First-principles data

At the RPBE//rev-vdW-DF2 level, the surface step [AlH(acac)]_ads → [AlH]_ads + [acac]_ads on the Al/Ru-terminated (110) facet of RuAl (acac: acetylacetonate) (remark: DFT didn't follow the whole path) shows an activation energy from the adsorbed reactant of 2.48 eV.